First-principles data

compound, system, theory, closest nonbonded contact between adsorbate C and surface F [Å], largest change in d(C–F) from the free to the adsorbed molecule [Å]
hexafluorobutadiene adsorbed on α-cristobalite SiO2(101) with 4.9 F per nm², "not dissociated, surface concentration 0.61E14 cm-2", r2SCAN+rVV10, 2.85, 0.012